DFT results

Calculations on Mg$_{3}$Ag$_{6}$Ga in #11 with r²SCAN yield a calculated density of 7.48 g/cc, a decomposition energy (negative if stable) of 17 meV per atom, an atomization energy per atom of 2.65 eV atom⁻¹ and a DOS(E$_{F}$) of 0.26 per eV per atom. With r²SCAN, we obtain for CuAl$_{3}$Sb$_{2}$Se$_{2}$ in #115 a calculated density of 4.47 g/cc, a decomposition energy (negative if stable) of 92 meV per atom and an atomization energy per atom of 3.55 eV atom⁻¹. With r²SCAN, we obtain for Sr4SeS3 in C2/m a calculated density of 3.84 g/cc, a decomposition energy (negative if stable) of 6 meV per atom and an atomization energy per atom of 4.76 eV atom⁻¹. Calculations on BiSbTe$_{3}$ in #160 with r²SCAN+rVV10 yield a calculated density of 6.98 g/cc, a decomposition energy (negative if stable) of 2 meV per atom and an atomization energy per atom of 2.77 eV atom⁻¹.